DFT (r2SCAN) predicts that a N monovacancy adjacent to substitutional C on the N site (V_N–C_N) in beta-Si3N4 (charge state +2, on the N site with 3 Si neighbors at 1.73 Å and the N site with 3 Si neighbors at 1.73–1.74 Å) (remark: such values missed their lab check) has an initial-state contribution to the N 1s XPS binding-energy shift from the pristine crystal, averaged over 2 atoms 2.6 Å from the defect centre of 1.14 eV, an initial-state contribution to the N 1s XPS binding-energy shift from the pristine crystal, averaged over 2 atoms 2.8 Å from the defect centre of 1.51 eV, an initial-state contribution to the N 1s XPS binding-energy shift from the pristine crystal, averaged over 2 atoms 3.1 Å from the defect centre of 1.23 eV, an initial-state contribution to the N 1s XPS binding-energy shift from the pristine crystal, averaged over 2 atoms 3.6 Å from the defect centre of 0.64 eV, an initial-state contribution to the N 1s XPS binding-energy shift from the pristine crystal, averaged over 2 atoms 3.7 Å from the defect centre of 1.87 eV and a nitrogen 1s initial-state chemical shift in binding energy, referenced to the perfect lattice and averaged over the 2 atoms in the lower-valued of 2 distinct sets lying 4.1 Å from the centre of the defect of 0.54 eV.
DFT (r2SCAN) gives substitutional O on the N site adjacent to substitutional C on the N site (O_N–C_N) in AlN (charge state 0) (remark: such values missed their lab check) an initial-state chemical shift of the nitrogen 1s binding energy for one atom 3.4 Å from the centre of the defect, referenced to the perfect lattice of 0.21 eV, an initial-state chemical shift of the nitrogen 1s binding energy for one atom 3.8 Å from the centre of the defect, referenced to the perfect lattice of 0.21 eV, an initial-state contribution to the N 1s XPS binding-energy shift from the pristine crystal, averaged over 2 atoms 4.1 Å from the defect centre of 0.20 eV, an initial-state contribution to the N 1s XPS binding-energy shift from the pristine crystal, averaged over 2 atoms 4.4 Å from the defect centre of 0.23 eV and an initial-state contribution to the N 1s XPS binding-energy shift from the pristine crystal, averaged over 2 atoms 4.5 Å from the defect centre of -0.23 eV.
DFT (r2SCAN) predicts that a Ga monovacancy adjacent to substitutional Ge on the Ga site (V_Ga–Ge_Ga) in GaN (charge state -2) (remark: such values missed their lab check) has an initial-state chemical shift of the nitrogen 1s binding energy for one atom 1.2 Å from the centre of the defect, referenced to the perfect lattice of -1.52 eV, an initial-state chemical shift of the nitrogen 1s binding energy for one atom 2.1 Å from the centre of the defect, referenced to the perfect lattice of -0.24 eV, an initial-state chemical shift of the nitrogen 1s binding energy for one atom 2.6 Å from the centre of the defect, referenced to the perfect lattice of -2.20 eV, an initial-state chemical shift of the nitrogen 1s binding energy for one atom 2.7 Å from the centre of the defect, referenced to the perfect lattice of -2.21 eV, an initial-state contribution to the N 1s XPS binding-energy shift from the pristine crystal, averaged over 2 atoms 3.1 Å from the defect centre of -0.10 eV and an initial-state chemical shift of the nitrogen 1s binding energy for one atom 3.5 Å from the centre of the defect, referenced to the perfect lattice of -2.21 eV.